First-principles data

Formula, Space group, System, Method, "Mean LTC at 300 K (phonon Boltzmann equation, machine-learned force field) [W/m·K]", MLIP-BTE lattice thermal conductivity κL in the best-conducting direction at 300 K [W/m·K], "MLIP-BTE phonon thermal conductivity at 300 K, minimised over all directions [W/m·K]", MLIP-based Boltzmann-transport lattice thermal conductivity anisotropy (highest/lowest direction) at 300 K, Directionally averaged lattice thermal conductivity κL of the isotopically pure crystal at 300 K from the phonon BTE with an ML potential [W/m·K], "avg. phonon linewidth/frequency (300 K, BTE, ML potential) [%]"
TiGe7O16, "Fmmm, No. 69", temperature: 300, "Boltzmann equation in PET-MAD, on a structure that the potential relaxed and DFT didn't", 28.56, 36.76, 24.06, 1.53, 29.62, 1.10